With r²SCAN, we obtain for the lithium yttrium platinum antimonide LiYPtSb (F-43m) a volume of 19.5 Å^3/atom.
With LDA, we obtain for K2ZnSi2O6 (C2221) an E_f of -2.66 eV per atom.
With r²SCAN+rVV10, we obtain for half-Heusler ZrPdBi an E_f of -0.48 eV per atom.
With r²SCAN, we obtain for the cobalt boride CoB (Cmcm) an E_f of -0.27 eV per atom.
With r²SCAN+rVV10, we obtain for TaOI2 (C2/m) a D_calc of 6.97 g/cm³, an energy relative to competing phases of -15 meV/atom and a cohesive energy of 5.00 eV per atom.
With r²SCAN, we obtain for the lanthanum ruthenium aluminum boride LaRu2Al2B (P4/mmm) an E_f of -0.69 eV per atom.
Calculations on a (0001)-oriented surface of aluminum iridium oxide Al3IrO6 (R3) with r²SCAN yield a surface formation energy of 1.70 J m-2.
Calculations on Pb3GeO5 (P21) with PET-MAD corrected by r²SCAN, by classical dynamics (remark: an upper limit) yield a log₁₀ D*(O) (value or upper bound, 1200 K, 2% O vacancies, MD with a DFT-corrected MLIP) of -6.33 cm²/s and a log O-ion conductivity (or upper bound) at 1200 K with 2% O vacancies of -1.06 log₁₀ of S/cm.
With PBEsol, we obtain for Si: silicon with 1 B, 1 P and 1 H added, and 1 Si removed, in charge state +1, structure c363ad an energy change from the start of -1.00 eV.
With HSE06, we obtain for Ta3O4F7 (C2/m) a theoretical electronic band gap of 5.88 eV.
Calculations on the singly negative NV centre in zinc-blende SiC with a lattice strain of (+1, +1, +1)% and a nuclear spin bath of 3.55% ¹³C and 0.5% ²⁹Si with r²SCAN hyperfine tensors in a cluster-correlation expansion (single nuclei) yield a T_2* of 0.856 µs.
Calculations on the potassium silver tantalum sulfide KAg2TaS4 (I-42m) with r²SCAN+rVV10 yield a total magnetic moment per atom of 0.00 Bohr magnetons per atom.